| Compound | Case | Method | Remark | Result |
|---|---|---|---|---|
| amorphous SiO2 with 4.1 OH per nm² | TiI4 adsorbed on a full inhibitor layer of (dimethylamino)trimethylsilane (bound by SiMe3(NMe2) + H* → SiC3H9* + C2H7N; 2.8 per nm²), 1.45 nm² cell, gas at 10 Pa | transition-state theory on rev-vdW-DF2//r²SCAN+rVV10 | not checked against measurements; one patch of a glass that a learned potential made; the slab has a lower form; with estimated vibrations | common logarithm of the fraction of sites occupied by the intact molecule at equilibrium at 400 °C, disregarding reactions -11.4 |
| clean (100)-oriented TiN surface | (ethylcyclopentadienyl)(pyrrolyl)ruthenium adsorbed on a full inhibitor layer of aniline (bound by aniline → C6H6N* + ½ H2; 4.5 per nm²), A = 1.78 nm², P = 10 Pa | transition-state theory on optB88-vdW//r²SCAN+rVV10 | not checked against measurements; its electronic state is in doubt; with estimated vibrations | common logarithm of the fraction of sites occupied by the intact molecule at equilibrium at 250 °C, disregarding reactions -7.6 |
| clean Ru(0001) surface | tris(acetylacetonato)rhodium adsorbed on a full inhibitor layer of (dimethylamino)trimethylsilane (bound by SiMe3(NMe2) → SiC5H14N* + ½ H2; 1.9 per nm²), less one molecule per cell,, A = 1.57 nm², P = 10 Pa | transition-state theory on r²SCAN+rVV10 | not checked against measurements; with estimated vibrations | common logarithm of the fraction of sites occupied by the intact molecule at equilibrium at 250 °C, disregarding reactions 0.0 |
| clean W(110) surface | tetrakis(dimethylamido)hafnium adsorbed on a full inhibitor layer of (tert-butyl)(dimethylamino)dimethylsilane (bound by SiMe2(tBu)(NMe2) → SiC8H20N* + ½ H2; 2.0 per nm²), less one molecule per cell,, A = 1.48 nm², P = 10 Pa | transition-state theory on r²SCAN+rVV10 | not checked against measurements; with estimated vibrations | common logarithm of the fraction of sites occupied by the intact molecule at equilibrium at 250 °C, disregarding reactions -7.6 |